Computed values

The (101) face of V₈Mo [I4/mmm, No. 139] (11.3 Å thick) was studied in HSE06 hybrid DFT, where its work function equals 3.79 eV.
Within DFT-LDA, Se-site Cl (next to 3 Ta) in a sheet of TaMoSe₄ (site fraction 1/24) is found to have a work function of 5.39 eV.